When the reaction [C4H9S]* + MoCp2H2 → H* + [C4H9S]MoH(C5H5)2 (MoCp2H2 = bis(cyclopentadienyl)dihydridomolybdenum) at a full inhibitor layer of butanethiol (bound by BuSH → C4H9S* + ½ H2; 6.1 per nm²), less one molecule per cell, on W (110), bare (1.48 nm² cell) is calculated with r2SCAN+rVV10 (remark: not checked against measurements; from a constrained structure, not a true saddle; the reference layer relaxed to a lower form; the top may be a constrained point on the way into the layer), the transition-state energy (relative to the separated reactants) is 2.73 eV and the activation barrier (from the adsorbed state) is 3.30 eV.
When the reaction HfCp(OMe)3 → Hf(C5H5)(OMe)2* + OMe* (HfCp(OMe)3 = (cyclopentadienyl)trimethoxohafnium) at a full inhibitor layer of butanethiol (bound by BuSH → C4H9S* + ½ H2; 6.1 per nm²), less one molecule per cell, on Cu (111), bare (1.48 nm² cell, gas at 10 Pa) is calculated with transition-state theory on r2SCAN+rVV10 (remark: not checked against measurements; a product has no bond to the surface, and might desorb; includes a rearrangement of the surface; the inhibitors move aside, over an unknown barrier; with estimated vibrations), the log10 of the reverse rate constant in s⁻¹ (250 °C) is 5.1.